rev-vdW-DF2 run on reaction HCOOH* → HCO* + OH* on Mo(110) precovered with 1.7 PhEt per nm², 1.75 nm² cell, PhEt: ethylbenzene (remark: the search may have missed a lower arrangement of the layer) finished: carbon-oxygen distance in the activated complex (bond being broken) = 1.76 Å, imaginary frequency of the transition state (magnitude, rigid slab) = 362 1/cm, net Bader charge on the adsorbate in the activated complex = -1.21 e, ZPE(TS) − ZPE(reactant state) = -0.08 eV
ωB97M-V//ωB97X-D3(BJ) run on the gas-phase dissociation TeO2(OH)2⁺ → TeO(OH)2⁺ + O (remark: not checked against measurements; unsure, as CCSD(T) disagrees) finished: energy change on dissociation at 0 K = 1.03 eV
ωB97M-V//ωB97X-D3(BJ) run on gas-phase dissociative ionization e⁻ + GaH2(NMe3) → GaH2⁺ + NMe3 + 2 e⁻ (remark: not checked against measurements) finished: thermodynamic threshold energy at 0 K = 7.85 eV
scalar-relativistic LDA run on two-atom system of uncharged Si and Ru in free space, zero of energy at infinitely separated atoms, lowest electronic state obtained (remark: not checked against measurements) finished: pair potential V(r) at r = 1.8 Å = -4.443 eV, pair potential V(r) at r = 2 Å = -5.563 eV
DFT-HSE06 run on substitutional N at the O site in a-InGaZnO with In:Ga:Zn = 1:3:2, host O site (original neighbors: Ga 1.84 Å, Zn 1.89 Å, In 2.16 Å), Fermi level: CBM, references: 1/2 N2, 1/2 O2 (remark: a learned potential made the glass; not checked against measurements, and a related check on crystals missed; one site in one model; may include the glass's own relaxation) finished: E^f (q = +1) = 5.91 eV, E^f (q = -1) = 3.71 eV
r2SCAN+rVV10 run on glassy SiO_x at x = 1.5 (Si44O66 structural model), reaction Si-Si + NH3 → Si-NH2 + H-Si of one molecule with one Si-Si bond, at one 2.36 Å bond picked for a low product, with the attacked Si bonded to 2 O and 2 Si, and the leaving Si to 2 O and 2 Si at angles of 97°, 115° and 117° to the bond, in the product (remark: the glass is a bond-switching model) finished: distance between the attacked and leaving Si atoms = 3.63 Å, interatomic distance from the attacked Si center to the N of the reacting molecule = 1.71 Å, N–H distance (N from the molecule, H the transferred atom) = 4.16 Å, Si···H distance (leaving atom to transferred atom) = 1.48 Å
DFT (LDA) run on Hf-substituted wurtzite Al0.75Sc0.25N (cation-site fraction 6.25%) with compensating cation vacancies (cation-site fraction 2.08%), (0001) thin film under -3% biaxial strain, one quasirandom Al32Sc12Hf3N48 supercell (remark: not checked against measurements) finished: ε⊥(0) relative to c at fixed strain = 9.69, static relative permittivity εr along c at constant strain = 13.66
DFT-r2SCAN run on gallium monoarsenide (GaAs) (No. 216), ordered alloy formed by replacing 1 out of every 8 Ga atoms with Y, F-43m Ga7YAs8 cell, zero net charge, [111] tensile loading, transverse and shear stresses relaxed finished: transverse strain ε_[1-10] under an applied tensile strain of 13.8% = -2.6 %, transverse strain ε_[1-10] under an applied tensile strain of 15% = -2.7 %
HSE06 (relaxed in HSE06) run on substitutional N on the O site in amorphous In-Zn-O (In:Zn = 1:1), O site originally coordinated by four In atoms at 2.10, 2.14, 2.17 and 2.18 Å (remark: a learned potential made the glass; not checked against measurements, and a related check on crystals missed; one site in one model) finished: donor level (0/1+) below Ec = 0.03 eV, acceptor level (1−/0) below Ec = 0.97 eV, transition level (1−/1+) above Ev = 1.54 eV, donor level (0/1+) above Ev = 2.02 eV, acceptor level (1−/0) above Ev = 1.07 eV
transition-state theory on ωB97M-V//r2SCAN+rVV10 with a CCSD(T) cluster correction run on hydroxylated α-cristobalite SiO2(101) with 4.9 single silanols per nm², reaction O-H* + GaEt3 → O-GaEt2* + C2H6 (first ligand exchange), lateral cell area of 1.63 nm² (remark: r2SCAN+rVV10 missed its lab check on barriers) finished: log10 of the rate constant in s⁻¹ from the adsorbed state at 100 °C = 2.0, log10 of the rate constant in s⁻¹ from the adsorbed state at 200 °C = 4.3, log10 of the rate constant in s⁻¹ from the adsorbed state at 300 °C = 5.8, log10 of the rate constant in s⁻¹ from the adsorbed state at 400 °C = 6.9
HSE06 on r2SCAN geometries run on a-InGaZnO4, O atom (bonded to 4 Zn; 3.94 Å from the defect) at interstitial H (charge +1; as a hydroxyl; nearest metals Zn at 2.4 Å, Ga at 2.5 Å, In at 2.8 Å, In at 2.9 Å and Zn at 2.9 Å) (remark: such values missed their lab check; a learned potential made the glass; includes a lasting rearrangement of the glass; the sign means little, as η is near 1) finished: ¹⁷O NMR quadrupolar coupling parameter C_Q = 1.67 MHz
optB86b-vdW on r2SCAN geometries run on tetragonal tungsten silicide (WSi2) (No. 139), substitutional Co on the Si site, chemical potentials bounded by the elemental phases or spontaneous vacancy formation, competing compounds not considered (remark: not checked against measurements; may not be converged with the cell's size; the lone guest isn't fully relaxed) finished: E_sol(Co), W-rich, μ_Co = E_bulk(Co) = 1.35 eV, E_sol(Co), Si-rich, μ_Co = E_bulk(Co) = 1.82 eV
transition-state theory on RPBE//r2SCAN+rVV10 run on beta-ZrF4 (100), ligand transfer F* + AlCl(CH3)2 → CH3* + AlFCl(CH3), which hands CH3 to a top Zr atom (originally bonded to 6 F), A = 1.54 nm² per surface cell (remark: r2SCAN+rVV10 missed its lab check on barriers; a higher saddle may lie on the way; the barrier may be largely the molecule's release from another site; the products lie above the transition state) finished: common logarithm of the reaction frequency per free site in s⁻¹ at 250 °C, gas supplied at 1 Torr = -6.3, common logarithm of the reaction frequency per free site in s⁻¹ at 350 °C, gas supplied at 1 Torr = -5.4, log10 of the rate constant (s⁻¹) from the adsorbed state at 150 °C = 2.1, log10 of the rate constant (s⁻¹) from the adsorbed state at 250 °C = 4.1, log10 of the rate constant (s⁻¹) from the adsorbed state at 350 °C = 5.4
ωB97X-D3(BJ) run on gaseous SnCl(OEt), name: chloro(ethoxo)tin finished: Sn–Cl distance = 2.376 Å, Sn–O distance = 1.952 Å, bond angle ∠(Cl–Sn–O) = 98 degrees
HSE06 on r2SCAN+rVV10 geometries run on antipolar orthorhombic (Pbca) ZrO2 with Y on 12.5% of the cation sites and compensating vacancies on 3.12% of the O sites, with the dopants filling adjacent cation planes in turn, normal to the polar phase's a axis, unstrained Zr28Y4O62 supercell (remark: not checked against measurements; the polar phase is strongly distorted) finished: highest occupied energy level vs. that of the polar Pca2_1 polymorph, aligned on the anions = -0.06 eV, CBM position referenced to the CBM of the polar Pca21 phase, using anion alignment = -0.16 eV
rev-vdW-DF2 run on CH3CH2CH2 adsorbed on δ-Ni2Si(100) (b < a < c setting) with Ni termination (remark: this method missed its lab check) finished: formation energy w.r.t. CH4(g) + H2(g) = 1.45 eV
ωB97M-V/SMD//B3LYP-D4 run on first transition state (TS1) along the pathway by which H3PO4 breaks the Ti–O bond of Ti(OH)2F-OTi(OH)3 (a cluster representing TiO2) in water, 3 further explicit waters, etchant at 1 mol/L, a path on which the metal first binds the new group; at this point: Ti-O forms finished: Ti–O(leaving group) Wiberg bond index = 0.99, intrinsic atomic orbital partial charge on the central titanium atom = 1.57 e, IAO partial charge of the leaving oxygen atom = -0.73 e, Wiberg bond order of the Ti–O bond being formed = 0.08
ωB97M-V//ωB97X-D3(BJ) run on gaseous InCl3, name: indium trichloride finished: Cl 3p character of the vertically ionized orbital = 99 %, hole-orbital RMS radius (vertical ionisation) = 1.8 Å
r2SCAN+rVV10 run on Al-doped rutile TiO2 with 2 Al replacing Ti and 1 O vacancy per 8 formula units, lowest arrangement found, (110) film strained 50% of the way to the lattice of SnO2, space group P1, the ideal rutile cell's axes a ≤ b (remark: not checked against measurements; functionals disagree on whether it's polar; undoped rutile TiO2 comes out much too soft; includes local shifts around the defects) finished: mean Ti polar displacement along the a axis = 0.008 Å, mean Ti polar displacement ⟨ub⟩ = 0.018 Å, average polar shift of Ti in the c direction = 0.146 Å
DFT-r2SCAN run on single Ru interstitial in silicon-rich amorphous SiN:H with 13% H content, net charge +4, Fermi energy at midgap, cell average over ground-state sites (remark: not checked against measurements; the glass is a bond-switching model) finished: solution energy relative to bulk Ru = 6.59 eV, solution energy referenced to the isolated Ru atom = 0.32 eV
r2SCAN on r2SCAN+rVV10 geometries run on bare RuAl(110) surface, intact adsorbed ZnEt2, adsorbed at an areal density of 1.00/nm² (remark: at best metastable, as a reacted form is lower) finished: surface work function in the presence of the adsorbate = 4.11 eV
DFT-PBEsol run on Pb-doped rutile TiO2 with 1 Pb replacing Ti and 2 interstitial H per 8 formula units, most stable of the configurations tested, unstressed, monoclinic Cm, axes as in ideal rutile with a ≤ b (remark: the same calculation in r2SCAN+rVV10 missed its lab check; undoped rutile TiO2 comes out much too soft) finished: soft-mode frequency ωs in the a direction = 50 1/cm, soft-mode frequency ωs in the b direction = 221 1/cm, c-axis soft-mode frequency = 154 1/cm, soft-mode fraction of the ionic dielectric tensor component ε_ion,aa = 0.11, proportion of the ionic dielectric response along b arising from the soft phonon = 0.40, relative weight of the soft mode in the phonon part of the permittivity (E ∥ c) = 0.12
PBEsol on HSE06 geometries run on rutile tin(IV) oxide (No. 136), substitutional N on the O site, charge +2, spin 1/2, about C1 symmetry, nucleus: Sn with 6 O at 1.99 to 2.29 Å, 3.3 Å from the atom with the most spin (remark: this charge is never the stable one) finished: spin-up minus spin-down electron count in the atom's Voronoi cell = 0.009 electrons
B2GP-PLYP-D3(BJ)//ωB97X-D3(BJ) run on the gas-phase dissociation SiCl2(CO) → SiCl(CO) + Cl (remark: not checked against measurements) finished: dissociation energy at 0 K = 3.78 eV